With r2SCAN molecular dynamics, we obtain for the recoil ejection of HfF2 from the surface of amorphous HfO$_{2}$ with 6.7 OH per nm², then with OH replaced by F at 3.3 per nm² (HfF$_{2}$ with its shared ligands kicked outward normal to the surface, its Hf bonded to 4 surface O atoms and its F atoms making 1 bonds to surface Hf, Hf 1.91 Å under the uppermost atom, 1.19 nm², 0 K) (remark: not checked against measurements; a learned potential made the glass) a residual outward E$_{trans}$ of escaped HfF$_{2}$(OH)$_{2}$ (est., E$_{recoil}$ = 14.66 eV) of 0.76 eV, a residual outward E$_{trans}$ of escaped HfF$_{2}$(OH)$_{2}$ (est., E$_{recoil}$ = 16.08 eV) of 1.94 eV and a residual outward E$_{trans}$ of escaped HfF$_{2}$(OH)$_{2}$ (est., E$_{recoil}$ = 23.78 eV) of 8.29 eV.